Simulation summary

the transition structure for gas-phase silyl-group transfer between In(CH<sub>3</sub>)<sub>3</sub> and Si<sub>2</sub>Cl<sub>6</sub> to form In(SiCl<sub>3</sub>)(CH<sub>3</sub>)<sub>2</sub> and SiCl<sub>3</sub>CH<sub>3</sub> (singlet path, step 2 of 2) was studied in ωB97X-D3(BJ), where its Si–C distance (bond formed in the reaction) equals 1.88 Å and its Mayer bond order of the new Si–C bond made by the reaction equals 1.09. the second transition state in the aqueous cleavage of the Si-C bond of SiF3-CH2OH (a cluster model of a low-k film, as made or after a plasma) by acid hydrolysis with H3O⁺ (3 further explicit waters, etchant at 1 mol/L, associative path; at this point: Si-O forms, Si-C breaks and H transfer) was studied in B3LYP-D4/C-PCM, where its distance between the central Si and the leaving C equals 2.063 Å, its imaginary frequency (absolute value) equals 1221 cm^-1, its silicon–oxygen separation along the forming bond equals 3.042 Å and its ∠(incoming group···central atom–leaving group) equals 58 degrees. Within ωB97X-D3(BJ), the gas-phase conversion of SiH<sub>2</sub>(CH<sub>3</sub>)<sub>2</sub> to SiH<sub>3</sub>CH<sub>3</sub> via protonolysis by H<sub>2</sub> with release of CH<sub>4</sub> is found to have a d(Si-C) for the reacting bond of reactant 1 of 1.87 Å, a Mayer bond index for the Si-C bond that reacts in the first reactant of 1.10, a Hirshfeld partial charge on the Si atom of the first reactant of 0.34 e, a length of the H-H bond of the second reactant that undergoes reaction of 0.76 Å and a MBO(H–H) for the reacting bond in the second reactant of 1.00. the intermediate in the aqueous cleavage of the Si-C bond of SiH-CH2 at a corner of the cage Si4(CH2)6, whose other corners bear H (a cluster model of SiC) by F⁻ (3 further explicit waters, etchant at 1 mol/L, associative path; at this point: adduct) was studied in B3LYP-D4/C-PCM, where its distance between the central Si and the leaving C equals 1.996 Å, its interatomic distance between Si and F in the new bond equals 1.928 Å and its angle between the newly formed bond and the leaving-group bond equals 171 degrees. Within B3LYP-D4/C-PCM, the first intermediate in the aqueous cleavage of the Si-C bond of SiF3-CH=CH2 (a cluster model of a low-k film, as made or after a plasma) by F⁻ (3 further explicit waters, etchant at 1 mol/L, associative path; at this point: adduct) is found to have a distance between the central Si and the leaving C of 1.859 Å. the gas-phase conversion of Si(CH<sub>3</sub>)<sub>4</sub> to SiI(CH<sub>3</sub>)<sub>3</sub> via protonolysis by HI with release of CH<sub>4</sub> was studied in ωB97X-D3(BJ), where its d(Si-C) for the reacting bond of reactant 1 equals 1.88 Å, its Mayer bond index for the Si-C bond that reacts in the first reactant equals 1.12, its Hirshfeld partial charge on the Si atom of the first reactant equals 0.39 e, its bond distance d(H–I) (reactant 2, reacting bond) equals 1.61 Å and its H–I Mayer bond order in the second reactant (reacting bond) equals 0.99. the second transition state in the aqueous cleavage of the Si-C bond of Si(CH3)(OH)2-CH3 (a cluster model of a low-k organosilicate) by F⁻ (3 further explicit waters, etchant at 1 mol/L, associative path; at this point: Si-C breaks and H transfer) was studied in B3LYP-D4/C-PCM, where its distance between the central Si and the leaving C equals 2.557 Å and its imaginary frequency (absolute value) equals 1003 cm^-1. Within B3LYP-D4/C-PCM, the first transition state in the aqueous cleavage of the Si-C bond of Si(OH)3-CH3 (a cluster model of a low-k organosilicate) by HF2⁻ (4 further explicit waters, etchant at 1 mol/L, associative path; at this point: Si-F forms) is found to have a distance between the central Si and the leaving C of 1.858 Å, an imaginary frequency (absolute value) of 155 cm^-1, a silicon–fluorine separation along the forming bond of 2.308 Å and a ∠(incoming group···central atom–leaving group) of 83 degrees. the third transition state in the aqueous cleavage of the Si-C bond of SiF3-C≡CH (a cluster model of a low-k film, as made or after a plasma) by water (3 further explicit waters, in pure water, associative path; at this point: Si-C breaks and 2 H transfers) was studied in B3LYP-D4/C-PCM, where its distance between the central Si and the leaving C equals 2.221 Å and its imaginary frequency (absolute value) equals 1055 cm^-1. the transition state for gas-phase ligand exchange between AlH(CH<sub>3</sub>)<sub>2</sub> and SiF<sub>4</sub> to give AlH(CH<sub>3</sub>)F and SiF<sub>3</sub>CH<sub>3</sub> (singlet path) was studied in ωB97X-D3(BJ), where its interatomic distance R(Si-C) of the incipient bond equals 2.39 Å and its Si–C Mayer bond order (forming bond) equals 0.44. the transition state of the gas-phase protolysis SiCl2(CH3)(N(CH3)2) + HCl → SiCl3N(CH3)2 + CH4 (singlet path) was studied in ωB97X-D3(BJ), where its distance between the Si and C atoms of the bond being broken equals 2.17 Å, its Mayer bond order (MBO) of the Si–C bond being broken equals 0.61, its distance between the H and Cl atoms of the bond being broken equals 1.74 Å, its Mayer bond order (MBO) of the H–Cl bond being broken equals 0.31, its interatomic distance R(Si-Cl) of the incipient bond equals 2.60 Å and its Si–Cl Mayer bond order (forming bond) equals 0.52. Within B3LYP-D4/C-PCM, the first transition state in the aqueous cleavage of the Si-C bond of Si(OH)2F-CH2SiH3 (a cluster model of SiC or SiCO) by OH⁻ with N(CH3)4⁺ (3 further explicit waters, etchant at 1 mol/L, its parts already together, associative path; at this point: Si-O forms) is found to have a distance between the central Si and the leaving C of 1.859 Å, an imaginary frequency (absolute value) of 92 cm^-1, a silicon–oxygen separation along the forming bond of 2.570 Å and a ∠(incoming group···central atom–leaving group) of 82 degrees. the gas-phase reaction Hf(CH3)2Cp2 + Si(OH)3(Si(OH)3) → Hf(Si(OH)3)(CH3)2Cp + Si(OH)3(cyclo[CHCHCHCHCH]) (second reactant: a molecular model of an oxygen vacancy, which is an Si-Si bond; surface modeled: silica) was studied in ωB97X-D3(BJ), where its new Si–C bond length in the second product equals 1.88 Å, its MBO of the newly formed Si–C bond in product 2 equals 0.95 and its Hirshfeld atomic charge of Si in the second reaction product equals 0.52 e. an intermediate of the gas-phase ligand exchange Ni(CH2CHCH2)Cp + SiF4 → NiCpF + SiF3CH2CHCH2 (singlet, with both the old and the new bonds) was studied in ωB97X-D3(BJ), where its Si–C distance (bond formed in the reaction) equals 1.90 Å and its Mayer bond order of the new Si–C bond made by the reaction equals 0.99.